[HSE06 hybrid DFT] monoclinic HfO2 in P21/c, O_i-O_i, most stable geometry for each charge state (remark: the supercell may bias an open shell's anisotropy; not checked against measurements): ΔEf (q = +1, EF = E_VBM) at a hydrostatic volume change ΔV/V0 = -1.5% = 177 meV, ΔEf (q = +1, EF = E_VBM) at a hydrostatic volume change ΔV/V0 = +1.5% = -171 meV, formation energy at -2% (001) biaxial strain relative to the unstrained crystal, charge state +1, Fermi level at the valence band maximum = 202 meV, formation energy at +2% (001) biaxial strain relative to the unstrained crystal, charge state +1, Fermi level at the valence band maximum = -206 meV, strain-induced shift in formation energy for charge state q = +1 with EF at the valence band maximum, uniaxial stress along [100], ε = -1% = 12 meV, strain-induced shift in formation energy for charge state q = +1 with EF at the valence band maximum, uniaxial stress along [100], ε = +1% = -6 meV
[HSE06 hybrid DFT] monoclinic InGaZnO4 in P2/m, V_O-Zn_Ga, cation-ordered cell, minimum-energy defect configuration for every charge state (remark: not checked against measurements): ΔEf (q = -1, EF = E_VBM) at a hydrostatic volume change ΔV/V0 = -1.5% = -55 meV, formation energy at -2% (001) biaxial strain relative to the unstrained crystal, charge state -1, Fermi level at the valence band maximum = -122 meV, strain-induced shift in formation energy for charge state q = -1 with EF at the valence band maximum, uniaxial stress along [100], ε = -1% = -24 meV, strain-induced shift in formation energy for charge state q = -1 with EF at the valence band maximum, uniaxial stress along [100], ε = +1% = 18 meV